Simulation summary

Calculations on interstitial C near SiO₂ on the (0001)/(000-1) faces of 4H-SiC, model 3 (amorphous SiO₂ on 4H-SiC(0001̄) (C face), interface no. 2, 5.0 Å from the interface into the SiO₂, coordinated by 1 O + 1 Si at q = +2 and by 1 O + 2 Si at q = -2) with DFT-r2SCAN (remark: one site in one model; includes a wider rearrangement of the stack; the defect moves or rebonds away from this site; the same calculation in HSE06 missed its lab check) yield an effective correlation energy U (negative for negative-U behavior), charge state -1 of 0.94 eV.